First-principles data

Calculations on ordered Mg0.5Hg0.5S (P3m1) (+2.25% uniaxial strain along [1-100]) with PET-OMAD-S (machine-learned potential) yield a softest optical mode frequency at q = 0 (negative if unstable) of 21.21 cm⁻¹. With HSE06, we obtain for Zr2Pt3In2 (R-3m) a calculated bandgap energy of 0.00 eV. Calculations on NaLi2AcP2 (P-3m1) with MACE-MPA-0 (machine-learned potential) yield a compression modulus of 51 GPa. With r2SCAN, we obtain for MgGa2S3Te (P1) (remark: doubtful) a hole eff. mass (directional harmonic avg.) of 0.590 m_e. With r2SCAN, we obtain for BaGe2F6 (Immm) a volumetric mass density of 4.342 g/cc, an avg. NN distance r_NN of 2.175 angstrom, an a-axis lattice constant of 4.348 angstrom, a lattice parameter b of 5.624 angstrom, a unit-cell parameter c of 12.41 angstrom and a mean distance d_avg of the 8 nearest atoms from the Ge site of 2.493 angstrom. Calculations on CoNi2Cu3Sn6 (R-3) with rVV10 yield a near-Fermi-level density of states (DOS, window half-width ≈ 0.4 eV) of 0.512 states/eV per atom. With r2SCAN, we obtain for CsAgBr2 (R-3m) (on the lattice of RbAgBr2) a static dielectric constant of 7.0. Calculations on Zr2Pt2GaSb (I-42d) (+2.4% uniaxial strain along [110]) with r2SCAN yield an a-axis lattice constant of 6.355 angstrom, a unit-cell parameter c of 12.45 angstrom, a volumetric mass density of 10.10 g/cc, an avg. NN distance r_NN of 2.681 angstrom, a minimum first-shell coordination distance d_min of Pt of 2.659 angstrom and a largest Pt–ligand distance in the first coordination shell of 2.813 angstrom. Calculations on Zr2TiAg3Zn3In3 (Cmm2) with r2SCAN yield a mean atomic volume of 18.3 Å^3/atom. Calculations on B2 LuHg with LDA yield a near-Fermi-level density of states (DOS, window half-width ≈ 0.2 eV) of 0.798 states/eV per atom and a mean Fermi speed of 4.543 10⁵ m/s. With LAK, we obtain for PbSi3Ge4 (R3m) (-0.75% biaxial strain in the (0001) plane) a near-Fermi-level density of states (DOS, window half-width ≈ 0.2 eV) of 0.116 states/eV per atom. Calculations on HfCoNiSi3 (R3m) (at 8 GPa) with PBEsol yield a softest optical mode frequency at q = 0 (negative if unstable) of 119.3 cm⁻¹. Calculations on HfV3P2 (I4mm) (+1.5% biaxial strain in the (110) plane, other dimensions held) with PBEsol (remark: without LO-TO splitting) yield a highest phonon wavenumber at q = 0 (without LO–TO splitting) of 401 cm⁻¹. With GFN1-xTB (tight binding), we obtain for Zr3S2Se4 (P-3m1) (-1% biaxial strain in the (0001) plane) (remark: doubtful: it relaxed to a cell whose proportions differ from the given one's by over 8%) a softest optical mode frequency at q = 0 (negative if unstable) of 19.12 cm⁻¹. With r2SCAN, we obtain for SrCaYAgSe4 (P2/m) (+0.8% biaxial strain in the (001) plane) a largest Se–ligand distance in the first coordination shell of 3.094 angstrom and a perpendicular strain ε_⊥ along the (001) normal of -0.731 %. Calculations on Ti3W3Si4 (Amm2) with AM05 (remark: doubtful: it includes the strain energy of another functional's geometry) yield a ΔH_f of -0.61 eV/atom.